Simulation summary

a-In-Ga-O (cation ratio In:Ga = 2:1), O atom (bonded to 2 In and 1 Ga; 2.57 Å from the defect) at interstitial H (charge -1; as H on metal; nearest metals In at 1.9 Å, In at 1.9 Å, Ga at 2.6 Å, In at 3.2 Å and Ga at 3.3 Å); r2SCAN (remark: such values missed their lab check; a learned potential made the glass; usually not the lowest form at this charge; includes a lasting rearrangement of the glass); NQCC C_Q for ¹⁷O: 5.16 MHz; electric-field-gradient (EFG) asymmetry η: 0.45
a-Ga-Zn-O (cation ratio Ga:Zn = 1:1), O atom (bonded to 2 Ga and 2 Zn at 1.88 to 2.12 Å), defect-free, melt-quenched sample 6; r2SCAN with semicore states (remark: such values missed their lab check; a learned potential made the glass); NQCC C_Q for ¹⁷O: 2.98 MHz
amorphous mixed oxide of indium, gallium and zinc in the atomic proportions 3:2:1, O atom (bonded to 2 In and 2 Ga; 2.79 Å from the defect) at interstitial H (charge +1; as a hydroxyl; nearest metals Ga at 2.4 Å, In at 2.6 Å, Ga at 2.7 Å, Ga at 2.7 Å and In at 3.2 Å); LAK on r2SCAN geometries (remark: such values missed their lab check; a learned potential made the glass); NQCC C_Q for ¹⁷O: 3.24 MHz
amorphous mixed oxide of indium, gallium and zinc in the atomic proportions 2:3:1, O atom (bonded to 1 In and 2 Ga at 1.86 to 2.08 Å), defect-free, melt-quenched sample 3; r2SCAN with semicore states (remark: such values missed their lab check; a learned potential made the glass); NQCC C_Q for ¹⁷O: 4.31 MHz
amorphous mixed oxide of indium, gallium and zinc in the atomic proportions 1:4:1, O atom (bonded to 2 Ga and 1 Zn; 3.65 Å from the defect) at interstitial H (charge -1; as a hydroxyl; nearest metals Zn at 2.7 Å, In at 2.7 Å, In at 3.1 Å, Zn at 3.2 Å and Ga at 3.3 Å); r2SCAN (remark: such values missed their lab check; a learned potential made the glass; metals trap two of the electrons, and in HSE06 such forms are almost never as stable as charge +1); NQCC C_Q for ¹⁷O: 4.73 MHz; electric-field-gradient (EFG) asymmetry η: 0.30
amorphous Ga-Zn oxide (Ga:Zn = 2:1), O atom (bonded to 1 Ga and 3 Zn; 3.66 Å from the defect) at an O vacancy holding one H (charge -1; as H on metal; the missing O was bonded to 2 Ga and 2 Zn; nearest metals Ga at 1.8 Å, Zn at 2.1 Å, Zn at 2.1 Å, Ga at 2.4 Å and Ga at 3.3 Å); HSE06 on r2SCAN geometries (remark: such values missed their lab check; a learned potential made the glass; metals trap two of the electrons; includes a lasting rearrangement of the glass); NQCC C_Q for ¹⁷O: -4.20 MHz
a-Ga-Zn-O (cation ratio Ga:Zn = 1:5), O atom (bonded to 4 Zn; 2.71 Å from the defect) at an O vacancy with one H 2.1 Å away (charge -1; as H on metal; the missing O was bonded to 1 Ga and 2 Zn; the metals nearest to the vacant site are Ga at 1.4 Å, Zn at 1.7 Å, Zn at 1.7 Å, Zn at 2.9 Å and Ga at 3.2 Å); r2SCAN (remark: such values missed their lab check; a learned potential made the glass; metals trap two of the electrons, and in HSE06 such forms are almost never as stable as charge +1); NQCC C_Q for ¹⁷O: 1.47 MHz; electric-field-gradient (EFG) asymmetry η: 0.62